First-principles data

hexagonal B<sub>4</sub>ScV in P6/mmm | DFT (r2SCAN) | resistivity at 300 K 10.8 μΩ cm